| formula | symmetry | case | theory | formation energy [eV] |
|---|---|---|---|---|
| Sc3Ru3Ge2Si | #189 | neutral H_{i}, 27-atom cell, from the pure elements | DFT (PBEsol) | -0.1 |
| CaPb4S5 | I4/m | neutral Pb interstitial, 30-atom cell, from the pure elements | r2SCAN meta-GGA | 3.1 |